Simulation summary

| Crystal | System | Method | Remark | Result |
|---|---|---|---|---|
| second intermediate in the aqueous cleavage of the Si-N bond of Si(NHSiH3)(NH2)2-NH2 (a cluster model of silicon nitride) by HF with H3PO4 | 3 further explicit waters, etchant at 1 mol/L, its parts already together, associative path; at this point: adduct | B3LYP-D4/C-PCM | - | Si–N distance to the leaving group 1.981 angstrom |
| first transition state of the Si-N bond-breaking wet-etch reaction between aqueous H3PO4 and Si(NH2)2(OH)-NHSiH3 (SiN_x cluster model) | 1 further explicit water, etchant at 1 mol/L, associative path; at this point: Si-O forms and H transfer | B3LYP-D4/C-PCM | the vibrations don't confirm a saddle | Si–N distance to the leaving group 1.691 angstrom; magnitude of the imaginary wavenumber 24 cm-1; length of the partially formed Si-O bond 3.262 angstrom; attack angle relative to the bond to the leaving group 73 deg |
| fifth intermediate in the aqueous cleavage of the Si-N bond of Si(NHSiH3)(NH2)2-NHSiH3 (a cluster model of silicon nitride) by H2F3⁻ | 3 further explicit waters, etchant at 1 mol/L, associative path; at this point: adduct | B3LYP-D4/C-PCM | - | Si–N distance to the leaving group 1.999 angstrom |
| fourth intermediate in the aqueous cleavage of the Si-N bond of Si(NH2)2F-N(SiH3)2 (a cluster model of silicon nitride) by H2PO4⁻ | 3 further explicit waters, etchant at 1 mol/L, associative path; at this point: adduct | B3LYP-D4/C-PCM | - | Si–N distance to the leaving group 1.982 angstrom |
| second intermediate in the cleavage of the Si–N bond of the SiCN cluster model Si(CH3)2(NH2)-NHSiH3 by H2F3⁻ in aqueous solution | 3 further explicit waters, etchant at 1 mol/L, associative path; at this point: adduct | B3LYP-D4/C-PCM | - | Si–N distance to the leaving group 1.862 angstrom; new Si–F bond length 1.746 angstrom; ∠(new ligand–central atom–leaving group) 87 deg |
| second transition state of the Si-N bond-breaking wet-etch reaction of Si(NHSiH3)(NH2)2-NHSiH3 (SiN_x cluster model) with aqueous H2PO4⁻ | 3 further explicit waters, etchant at 1 mol/L, associative path; at this point: H transfer | B3LYP-D4/C-PCM | - | Si–N distance to the leaving group 1.726 angstrom; magnitude of the imaginary wavenumber 998 cm-1 |
| the second intermediate in the aqueous cleavage of the Si-N bond of Si(NH2)(OH)2-NH2 (a cluster model of silicon nitride) by H3PO4 | 3 further explicit waters, etchant at 1 mol/L, associative path; at this point: adduct | B3LYP-D4/C-PCM | - | Si–N distance to the leaving group 1.738 angstrom |
| sixth transition state in the aqueous cleavage of the Si-N bond of Si(NHSiH3)(NH2)2-NHSiH3 (a cluster model of silicon nitride) by two HF | 3 further explicit waters, etchant at 1 mol/L, its parts already together, associative path; at this point: Si-N breaks | B3LYP-D4/C-PCM | - | Si–N distance to the leaving group 2.487 angstrom; magnitude of the imaginary wavenumber 108 cm-1 |